DFT results

amorphous InGaZnO4, O atom (bonded to 1 In, 1 Ga and 2 Zn; 3.15 Å from the defect) at an O vacancy (charge 0; the missing O was bonded to 1 In, 1 Ga and 1 Zn; nearest metals In at 1.4 Å, Ga at 1.6 Å, Zn at 2.3 Å, Zn at 2.8 Å and Zn at 3.0 Å)
functional: r2SCAN meta-GGA
remark: not checked against measurements; a learned potential made the glass; with the core hole its sign may differ
initial-state O 1s binding-energy shift (relative to its element's mean in the defect-free film): 0.38 eV
initial-state O 1s binding-energy shift (relative to the same atom without the defect): 0.02 eV